First-principles data

Task: estimate the r²SCAN+rVV10 result for rutile TiO2 with 2 Ga_Ti and 1 V_O per 8-f.u. cell (lowest-energy configuration found, relaxed to zero stress, space group P1, parent rutile axes with a ≤ b) (remark: this method missed its lab check; functionals disagree on whether it's polar; the cell is polar, so this may be a frozen ferroelectric's response; undoped rutile TiO2 comes out much too soft).
Answer: polar soft-mode frequency ω_SM along a 24 cm^-1, soft-mode frequency along the b axis 24 cm^-1, soft-mode frequency along the c axis 139 cm^-1, soft-mode fraction of the ionic dielectric tensor component ε_ion,aa 0.67, soft-mode dielectric strength normalised to the sum over all polar phonons (E ∥ b) 0.67 and fractional soft-mode contribution to ε_ion along c 0.16

Task: estimate the transition-state theory on ωB97M-V//r²SCAN+rVV10 result for the reaction N-H* + Hf(NMe2)4 → N-Hf(NMe2)3* + HNMe2 (Hf(NMe2)4 = tetrakis(dimethylamido)hafnium) at a full inhibitor layer of CF3COOH (bound by CF3COOH + NH2* → C2O2F3* + NH3; 3.4 per nm²) on amorphous Si3N4 with 4.3 NH2 and 4.3 NH per 100 Å² of surface (at a gas pressure of 10 Pa, in a 1.16 nm² simulation cell) (remark: not checked against measurements; its edge-sharing tetrahedra may be unusually reactive; one patch of a glass that a learned potential made; the slab has a lower form; with estimated vibrations).
Answer: Arrhenius E_a of the reaction from the adsorbed state at 250 °C 1.48 eV, lg(k/s⁻¹) for the reaction starting from the adsorbed state, 250 °C -5.0, log10(k_−1/s⁻¹) for the reverse step at 250 °C 9.3 and lg of the reactive collision probability at the surface at 250 °C -16.6

Q: What does PBE0-D3(BJ)//ωB97X-D3(BJ) give for gaseous ScF (name: scandium monofluoride)?
A: The electronic energy difference (triplet minus singlet) is -0.01 eV.

Task: estimate the r2SCAN result for C trapped at a vacancy of Al in PtAl2 [Fm-3m] (C next to 4 Al and 1 Pt, host Pt displaced off the lattice sites).
Answer: ħω_min of the three C normal modes (frozen host) 49 meV, C vibrational energy ħω (middle of three modes, frozen host lattice) 60 meV and highest vibrational mode energy ħω of C (host atoms fixed) 69 meV

Task: estimate the r²SCAN-D4/SMD//B3LYP-D4 result for the Si-N cleavage reaction in the SiN_x wet etch by aqueous NH3 (model cluster Si(NH2)2(OH)-NHSiH3) (3 extra explicit H2O, [etchant] = 1 M, associative pathway) (remark: this method missed its lab check; the change with temperature is unreliable; ωB97M-V's Si-N barriers are far below those from measured etch rates).
Answer: per-bond log10 TST rate (rate in s⁻¹) for 1 M etchant at T = 80 °C -0.5

Q: What does rev-vdW-DF2 with HSE06 band edges give for Ni on Al's site in zinc-blende AlP [F-43m] (with the pure elements as reservoirs) (remark: not checked against measurements)?
A: The energy of defect formation with the Fermi level at the gap centre is 2.51 eV and the equilibrium charge state for a mid-gap Fermi level is 0.00 e.

Task: estimate the LC-ωPBE-D3(BJ)/SMD//B3LYP-D4 with no outer waters result for the aqueous conversion of [Hg(C5H7O2)(H2O)]⁺ (linear, singlet, ligand bound by 1 C) to [Hg(C5H7O2)(H2O)2]⁺ (T-shaped, singlet, ligand bound by 1 C) (balanced by liquid water; ligand, in any protonation state: acetylacetonate) (remark: not checked against measurements).
Answer: standard Gibbs free energy change at 25 °C 8.4 kJ/mol

Q: What does scalar-relativistic ωB97M-V give for a pair of neutral Cd and Au atoms in vacuum (lowest-energy state found, with respect to the isolated atoms) (remark: not checked against measurements)?
A: The pair potential V(r) at r = 0.4 Å is 8353.4 eV, the pair potential V(r) at r = 0.45 Å is 5816.2 eV, the pair potential V(r) at r = 0.5 Å is 4180.7 eV, the pair potential V(r) at r = 0.6 Å is 2317.6 eV, the pair potential V(r) at r = 0.7 Å is 1335.3 eV and the pair potential V(r) at r = 0.8 Å is 788.7 eV.